First-principles data

With GGA-PBE, we obtain for Ag2CuNi (space group P4/mmm) (pressurized to 16 GPa) a DOS within ~0.2 eV of E_F of 0.491 states/eV per atom. Calculations on Sn3SiGe4 (space group R3) with revTPSS yield a DOS within ~0.2 eV of E_F of 0.329 states/eV per atom. Calculations on Cu3Au-type NbIr3 with GGA-PBE yield a DOS within ~0.2 eV of E_F of 0.401 states/eV per atom, a mean Fermi velocity ⟨v_F⟩ of 5.965 10⁵ m/s, a G_H of 203.5 GPa, a Hill Young's modulus E_H of 502.2 GPa, an elastic constant C11 of 518.8 GPa and an elastic constant C12 of 212.5 GPa. With GGA-PBEsol, we obtain for WPN3 (space group Amm2) (+2% biaxial strain in the (010) plane, other dimensions held) (remark: doubtful) a DOS within ~0.2 eV of E_F of 0.126 states/eV per atom. With GGA-PBEsol, we obtain for CdTiBi2 (space group R-3m) a DOS within ~0.2 eV of E_F of 0.721 states/eV per atom and a mean Fermi velocity ⟨v_F⟩ of 4.914 10⁵ m/s. With LDA, we obtain for Hf2Pb3C3Sn2 (space group R3m) (constrained to the Ge2Pb3C3Sn2 lattice) a DOS within ~0.2 eV of E_F of 0.557 states/eV per atom. Calculations on TiWSi4 (space group Amm2) with RPBE yield a DOS within ~0.2 eV of E_F of 0.556 states/eV per atom. Calculations on TiNbC2 (space group R-3m) (+5.4% [1-100]/[11-20] shear strain) with GGA-PBEsol yield a DOS within ~0.2 eV of E_F of 0.323 states/eV per atom, a mean Fermi velocity ⟨v_F⟩ of 5.978 10⁵ m/s, a strain energy of 20.89 meV atom⁻¹ and a shear stress τ of 11.70 GPa. With WC, we obtain for β′-CuZn (-3.6% biaxial (110) strain at constant perpendicular cell length) a DOS within ~0.2 eV of E_F of 0.235 states/eV per atom and a mean Fermi velocity ⟨v_F⟩ of 13.14 10⁵ m/s. With GGA-PBEsol, we obtain for SnSi4C (space group P3m1) (biaxially strained by +1.6% in the (0001) plane) a DOS within ~0.2 eV of E_F of 0.231 states/eV per atom, a strain energy of 2.962 meV atom⁻¹ and a half-trace of the in-plane stress tensor (compression negative) of 1.825 GPa. Calculations on Mo (space group Im-3m) with LDA yield a DOS within ~0.2 eV of E_F of 0.629 states/eV per atom, a mean Fermi velocity ⟨v_F⟩ of 8.084 10⁵ m/s, a G_H of 125.3 GPa, a Hill Young's modulus E_H of 328.8 GPa, an elastic constant C11 of 508.8 GPa and an elastic constant C12 of 184.2 GPa. Experiment gives it a shear modulus of 122.9 GPa, a Young's modulus of 324 GPa (wire), a C11 of 463 GPa (bcc, single crystal, 300 K) and a C12 of 176 GPa (bcc, single crystal, 298 K). With r²SCAN+rVV10, we obtain for SbTaP2I2 (space group P-6m2) a DOS within ~0.2 eV of E_F of 0.438 states/eV per atom.